Computed values

## amorphous indium-zinc oxide (2:1 In:Zn), O atom (neighbours Zn at 2.04 Å (which has 4 O), In at 2.11 Å (5 O), In at 2.20 Å (6 O), In at 2.57 Å (6 O)), quenched structure 2, no defects, broadening of 1 eV, energy axis shifted so the ZnO peak matches experiment
r2SCAN with half a core hole results
remark: not checked against measurements; a learned potential made the glass
peak cross-section of the O K-edge absorption (1st of 2 peaks): 1.12 Mb
peak cross-section of the O K-edge absorption (2nd of 2 peaks): 1.17 Mb

## amorphous Ga-Zn oxide (Ga:Zn = 1:5), O atom (neighbours Zn at 1.96 Å (which has 4 O), Zn at 1.97 Å (4 O), Zn at 1.97 Å (4 O), Zn at 2.00 Å (4 O)), defect-free, quenched sample 7, rearranged to a lower form, 1 eV broadening, energy scale calibrated to ZnO's measured peak
r2SCAN with half a core hole results
remark: not checked against measurements; a learned potential made the glass
peak cross-section of the O K-edge absorption (1st of 3 peaks): 0.99 Mb
peak cross-section of the O K-edge absorption (2nd of 3 peaks): 1.15 Mb
peak cross-section of the O K-edge absorption (3rd of 3 peaks): 0.74 Mb

## amorphous indium-gallium oxide (1:5 In:Ga), O atom (neighbours Ga at 1.88 Å (which has 4 O), Ga at 1.88 Å (4 O), Ga at 1.94 Å (4 O)), quenched structure 5, no defects, broadening of 1 eV, energy axis shifted so the ZnO peak matches experiment
LAK with a full core hole on r2SCAN geometries results
remark: not checked against measurements; a learned potential made the glass
peak cross-section of the O K-edge absorption (1st of 3 peaks): 1.14 Mb
peak cross-section of the O K-edge absorption (2nd of 3 peaks): 1.03 Mb
peak cross-section of the O K-edge absorption (3rd of 3 peaks): 0.52 Mb

## non-crystalline InGaZnO4 formed by cooling at 3 kelvin per picosecond, O atom (neighbours Ga at 1.77 Å (which has 4 O), In at 2.01 Å (5 O)), quenched structure 7, no defects, broadening of 1 eV, energy axis shifted so the ZnO peak matches experiment
LAK with a full core hole on r2SCAN geometries results
remark: not checked against measurements; a learned potential made the glass
peak cross-section of the O K-edge absorption (1st of 2 peaks): 0.93 Mb
peak cross-section of the O K-edge absorption (2nd of 2 peaks): 0.65 Mb